Calculated properties

gaseous NiF(iPr-amd)⁺ (quartet, cation of: (N,N'-diisopropylacetamidinato)fluoronickel) was studied in PBE0-D3(BJ)//ωB97X-D3(BJ) (remark: the doublet is spin-contaminated, so the true gap may differ much; a ground state's spin is unsure), where its electronic spin-state splitting E_doublet − E_quartet equals 0.09 eV. Within r²SCAN-D4//ωB97X-D3(BJ), gaseous Cr(C2H4)(CO)4⁺ (quartet, cation of: tetracarbonyl(ethylene)chromium) (remark: a ground state's spin is unsure) is found to have an electronic spin-state splitting E_doublet − E_quartet of -0.25 eV.